Simulation summary

Within r2SCAN meta-GGA, an O atom (bonded to 1 In, 1 Ga and 2 Zn; 3.97 Å from the defect) at an O vacancy holding two H (charge 0; as two H on metals; the missing O was bonded to 2 In and 1 Zn; nearest metals In at 2.0 Å, In at 2.4 Å, Zn at 3.2 Å, Ga at 3.3 Å and Ga at 3.6 Å) in InGaZnO4 in the amorphous phase (remark: such values missed their lab check; a learned potential made the glass) is found to have a quadrupole coupling C_Q of ¹⁷O of 2.89 MHz and a field-gradient asymmetry η of 0.39.